At the HSE12 level, a neutral Cu-site vacancy in NiCuYBaO5 [P4mm, no. 99] (cell size N_atoms = 36) shows a net spin moment of the cell of 3 μB and a largest spin moment on one atom of 1.483 μB.
According to LDA, an Ag dopant on a Cd site (site 1 of 2) in ordered Mg0.5Cd0.25Zn0.25O [Pm, no. 6] (site fraction 1/4) has a net spin moment of the cell of 1 μB and a largest spin moment on one atom of 0.334 μB.
According to PBEsol, Pb substituting for Al in ZnInAlTe4 [I-4] (1 in 5) has a net spin moment of the cell of 1 μB and a largest spin moment on one atom of 0.104 μB.
At the r2SCAN+rVV10 level, Mn substituting for Ag in ScAgSn2Se4 [P2/m] (1 in 4) (remark: doubtful: the moment doesn't fit the electron count, so bands are partly filled on this k-mesh) shows a net spin moment of the cell of 5.037 μB and a largest spin moment on one atom of 4.509 μB.
According to PBEsol, P substituting for Se (site 2 of 2) in a sheet of Mo2SSe2Te (1 in 12) has a net spin moment of the cell of 1 μB and a largest spin moment on one atom of 0.218 μB.
At the EV93 level, a Co dopant on a Cu site in AlCuAg2Se4 [I-4, no. 82] (site fraction 1/4) (remark: doubtful) shows a net spin moment of the cell of 1.541 μB.
At the r2SCAN+rVV10 level, neutral Pb on the In site in a sheet of PbIn2F4 (cell size N_atoms = 28) (remark: doubtful) shows a net spin moment of the cell of 0.333 μB and a largest spin moment on one atom of 0.040 μB.
At the PBEsol level, a neutral Li interstitial in Y3CuSiSe7 [P63] (24-atom cell) (remark: doubtful) shows a net spin moment of the cell of 0.374 μB and a largest spin moment on one atom of 0.053 μB.